Computed values

Within LAK on r2SCAN geometries, a Zn atom (bonded to 4 O; 3.14 Å from the defect) at interstitial H (charge -1; as H on metal; nearest metals Zn at 1.6 Å, Zn at 1.7 Å, Ga at 3.0 Å, In at 3.1 Å and Zn at 3.1 Å) in low-density a-InGaZnO4 (ρ = 5.24 g/cm³) (remark: such values missed their lab check; a learned potential made the glass; usually not the lowest form at this charge; includes a lasting rearrangement of the glass) is found to have a ⁶⁷Zn C_Q of -16.6 MHz.